Computed values

| Crystal | Symmetry | Functional | Result |
|---|---|---|---|
| Sc₈Ge₃SbTe₄ | R3̄m | r²SCAN | electrons per atom (filled shells, Te 5p) 4.7; band centre from the Fermi level (filled shells, Te 5p) -3.80 eV |
| La₂V₃Si₄ | P2₁/c | r²SCAN | electrons per atom (filled shells, La 5d) 2.5; band centre from the Fermi level (filled shells, La 5d) -2.73 eV; electrons per atom (filled shells, La 4f) 0.2; band centre from the Fermi level (filled shells, La 4f) -1.69 eV; electrons per atom (filled shells, V 3d) 3.9; band centre from the Fermi level (filled shells, V 3d) -1.51 eV |
| LuRu₃O₉ | P2₁/m | r²SCAN | electrons per atom (filled shells, Lu 5d) 1.1; band centre from the valence band top (filled shells, Lu 5d) -4.38 eV; electrons per atom (filled shells, Lu 4f) 14; band centre from the valence band top (filled shells, Lu 4f) -3.01 eV; electrons per atom (filled shells, Ru 4d) 5.6; band centre from the valence band top (filled shells, Ru 4d) -4.47 eV |
| Ti2AlSn3 | Amm2 | r²SCAN | electrons per atom (filled shells, Ti 3d) 3.1; band centre from the Fermi level (filled shells, Ti 3d) -1.49 eV; electrons per atom (filled shells, Al 3p) 2.2; band centre from the Fermi level (filled shells, Al 3p) -3.91 eV; electrons per atom (filled shells, Sn 5s) 1.4; band centre from the Fermi level (filled shells, Sn 5s) -7.64 eV |
| MgTiCu₄In₂ | P4/mmm | r²SCAN | electrons per atom (filled shells, In 5p) 3.1; band centre from the Fermi level (filled shells, In 5p) -3.34 eV |
| BaRh₄As₂ | P4₂/mnm | r²SCAN | electrons per atom (filled shells, Ba 5p) 5.9; band centre from the Fermi level (filled shells, Ba 5p) -12.92 eV; electrons per atom (filled shells, Rh 4d) 8.3; band centre from the Fermi level (filled shells, Rh 4d) -2.53 eV; electrons per atom (filled shells, As 4s) 1.6; band centre from the Fermi level (filled shells, As 4s) -11.89 eV |
| LaYAgIn | F4̄3m | r²SCAN | electrons per atom (filled shells, La 5d) 2.3; band centre from the Fermi level (filled shells, La 5d) -2.00 eV; electrons per atom (filled shells, La 4f) 0.1; band centre from the Fermi level (filled shells, La 4f) -1.29 eV; electrons per atom (filled shells, Y 4d) 1.8; band centre from the Fermi level (filled shells, Y 4d) -1.84 eV |
| BaRu2Ga3 | Cmcm | r²SCAN | electrons per atom (filled shells, Ba 5p) 5.9; band centre from the Fermi level (filled shells, Ba 5p) -13.67 eV; electrons per atom (filled shells, Ru 4d) 7.5; band centre from the Fermi level (filled shells, Ru 4d) -2.07 eV; electrons per atom (filled shells, Ga 4s) 1.2; band centre from the Fermi level (filled shells, Ga 4s) -6.68 eV |
| C20H22CuO4 | P-1 | r2SCAN+rVV10 | electrons per atom (filled shells, Cu 3d) 9.2; band centre from the valence band top (filled shells, Cu 3d) -2.35 eV; electrons per atom (filled shells, H 1s) 0.7; band centre from the valence band top (filled shells, H 1s) -5.41 eV; electrons per atom (filled shells, C 2p) 2.8; band centre from the valence band top (filled shells, C 2p) -5.35 eV |
| Rh₅Pt₆Cu | Immm | r²SCAN | electrons per atom (filled shells, Rh 4d) 8.2; band centre from the Fermi level (filled shells, Rh 4d) -2.79 eV; electrons per atom (filled shells, Pt 5d) 8.9; band centre from the Fermi level (filled shells, Pt 5d) -3.74 eV; electrons per atom (filled shells, Cu 3d) 9.7; band centre from the Fermi level (filled shells, Cu 3d) -2.42 eV |
| MgZr2Sn | I4/mmm | r²SCAN | electrons per atom (filled shells, Zr 4d) 3.3; band centre from the Fermi level (filled shells, Zr 4d) -1.41 eV; electrons per atom (filled shells, Sn 5s) 1.4; band centre from the Fermi level (filled shells, Sn 5s) -7.99 eV; electrons per atom (filled shells, Sn 5p) 3.4; band centre from the Fermi level (filled shells, Sn 5p) -2.77 eV |
| CrNiRuRh | Pmmm | r²SCAN | electrons per atom (filled shells, Cr 3d) 4.9; band centre from the Fermi level (filled shells, Cr 3d) -2.52 eV; electrons per atom (filled shells, Ni 3d) 8.7; band centre from the Fermi level (filled shells, Ni 3d) -2.34 eV; electrons per atom (filled shells, Ru 4d) 7.2; band centre from the Fermi level (filled shells, Ru 4d) -3.19 eV |
| NaHg2AlF8 | C2/m | r²SCAN | electrons per atom (filled shells, Hg 5d) 9.9; band centre from the valence band top (filled shells, Hg 5d) -3.63 eV; electrons per atom (filled shells, Al 3p) 0.5; band centre from the valence band top (filled shells, Al 3p) -3.67 eV; electrons per atom (filled shells, F 2p) 5.7; band centre from the valence band top (filled shells, F 2p) -2.46 eV |
| MgCrPuO6 | P-31c | r2SCAN+U | electrons per atom (filled shells, O 2p) 4.7; band centre from the valence band top (filled shells, O 2p) -3.33 eV |
| CaCoAgP | P4/nmm | r²SCAN | electrons per atom (filled shells, Co 3d) 8.0; band centre from the Fermi level (filled shells, Co 3d) -2.24 eV; electrons per atom (filled shells, Ag 4d) 9.9; band centre from the Fermi level (filled shells, Ag 4d) -4.88 eV; electrons per atom (filled shells, P 3p) 4.1; band centre from the Fermi level (filled shells, P 3p) -4.34 eV |
| Cs₂LiHgBr₅ | Cmc2₁ | r2SCAN+rVV10 | electrons per atom (filled shells, Cs 5p) 6.0; band centre from the valence band top (filled shells, Cs 5p) -6.41 eV; electrons per atom (filled shells, Hg 5d) 10; band centre from the valence band top (filled shells, Hg 5d) -5.31 eV; electrons per atom (filled shells, Br 4p) 5.7; band centre from the valence band top (filled shells, Br 4p) -0.99 eV |
| BaNiGa₃ | Cmcm | r²SCAN | electrons per atom (filled shells, Ga 4p) 2.3; band centre from the Fermi level (filled shells, Ga 4p) -2.68 eV |
| PdPt₆Ge | Fmmm | r²SCAN | electrons per atom (filled shells, Ge 4p) 2.6; band centre from the Fermi level (filled shells, Ge 4p) -5.00 eV |
| LaFeGe₂O₇ | P2₁/c | r2SCAN+U | electrons per atom (filled shells, Ge 4s) 0.5; band centre from the valence band top (filled shells, Ge 4s) -7.17 eV; electrons per atom (filled shells, Ge 4p) 1.0; band centre from the valence band top (filled shells, Ge 4p) -4.01 eV; electrons per atom (filled shells, O 2p) 5.0; band centre from the valence band top (filled shells, O 2p) -2.36 eV |
| Sc8CuC4 | I4/m | r²SCAN | electrons per atom (filled shells, Sc 3d) 1.7; band centre from the Fermi level (filled shells, Sc 3d) -2.04 eV; electrons per atom (filled shells, Cu 3d) 9.7; band centre from the Fermi level (filled shells, Cu 3d) -2.53 eV; electrons per atom (filled shells, C 2p) 3.5; band centre from the Fermi level (filled shells, C 2p) -2.54 eV |
| TlAgTiF₆ | P3 | r²SCAN | electrons per atom (filled shells, Tl 6s) 1.9; band centre from the valence band top (filled shells, Tl 6s) -1.59 eV; electrons per atom (filled shells, Tl 6p) 0.3; band centre from the valence band top (filled shells, Tl 6p) -3.70 eV; electrons per atom (filled shells, Ag 4d) 10; band centre from the valence band top (filled shells, Ag 4d) -0.32 eV |
| LaAgZnAl₂ | I4̄m2 | r²SCAN | electrons per atom (filled shells, Zn 3d) 9.9; band centre from the Fermi level (filled shells, Zn 3d) -7.39 eV; electrons per atom (filled shells, Al 3p) 2.6; band centre from the Fermi level (filled shells, Al 3p) -2.34 eV |
| Hg₂CdTe₂Se | Cmc2₁ | r2SCAN+rVV10 | electrons per atom (filled shells, Hg 5d) 10; band centre from the Fermi level (filled shells, Hg 5d) -6.85 eV; electrons per atom (filled shells, Cd 4d) 10; band centre from the Fermi level (filled shells, Cd 4d) -8.52 eV; electrons per atom (filled shells, Te 5s) 1.9; band centre from the Fermi level (filled shells, Te 5s) -11.16 eV |
| Pd₅Ag₆ | C2/m | r²SCAN | electrons per atom (filled shells, Pd 4d) 9.5; band centre from the Fermi level (filled shells, Pd 4d) -2.06 eV; electrons per atom (filled shells, Ag 4d) 9.9; band centre from the Fermi level (filled shells, Ag 4d) -4.24 eV |